zinc-blende AsGa, Si–Ga defect pair (Si(As)–Ga(As)), +1 charge state, spin-1, near-Cs symmetry by DFT-HSE06 (remark: the ground state is unsure) → total spin population on the As atoms 0.72 electrons, total spin population on the Ga atoms 1.28 electrons, total spin population on the Si atoms 0.00 electrons